With r2SCAN+rVV10, we obtain for the reaction Si-H + HCl → Si-Cl + H2 of one molecule with one Si-H bond in a-SiCN:H (21 at.% H, Si₄₆N₃₂C₂₆H₂₈) (at one 1.49 Å bond picked for a low transition state and for a low product, with the attacked Si bonded to 1 H, 2 N and 1 C, and the leaving H to 1 Si, in the product) (remark: the glass is a bond-switching model) an internuclear distance r between the attacked silicon and the chlorine of the attacking molecule of 2.07 Å.